Computed values

Q: What does r²SCAN give for Sr3MoO6 in P21/c?
A: The gap slope with pressure is 11.6 meV/GPa, the theoretical gap slope with log volume is -1.34 eV, the theoretical least direct gap slope with log volume is -1.69 eV and the hydrostatic bulk modulus is 116 GPa.

Task: estimate the r²SCAN result for Sr3Ir2H12 in P-3m1.
Answer: gap slope with pressure 9.8 meV/GPa, theoretical gap slope with log volume -0.43 eV, theoretical least direct gap slope with log volume -0.91 eV and hydrostatic bulk modulus 43.9 GPa